First-principles data

DFT-r2SCAN gives hafnium digermanide in No. 38 a formation energy of -0.42 eV/atom.

DFT-r2SCAN predicts that Hf3Y2N6 in No. 12 has a net magnetic moment of 0.00 μB/atom.

DFT-r2SCAN predicts that Ni6Ge3Sb in No. 38 has a bulk modulus of 164 GPa.

DFT-PBEsol gives IrBaAs2 in No. 63 a bulk modulus of 87 GPa.

DFT-r2SCAN gives NiLuEr in No. 62 a formation energy of -0.32 eV/atom.

DFT-r2SCAN predicts that the (102) surface of Cu2BeSiS4 in I-42m has an ionization energy of 5.46 eV.

DFT-HSE06 gives ordered Sn0.125Ge0.75Si0.125 in No. 121 a calculated band gap of 0.51 eV.

DFT-r2SCAN gives W2LaBa2N6 in No. 139 a net magnetic moment of 0.00 μB/atom.